trigonal Ge$_{3}$S$_{2}$Te$_{4}$ (P3m1) by LDA → volume per atom 23.7 Å^3/atom
rhombohedral BeZn$_{5}$S$_{4}$Te$_{2}$ (R3) by HSE06 → computed energy gap 2.21 eV
Mn2Au5Si (Pbam) by r2SCAN → electronic density of states near the Fermi level (within about 0.4 eV) 0.373 states/eV per atom, spin polarization near E$_{F}$ -27.11 %, largest single-site spin moment (m$_{max}$) 4.397 Bohr magnetons
InAl4Sb5 (Imm2) by r2SCAN (remark: doubtful) → average electron effective mass 0.30 m₀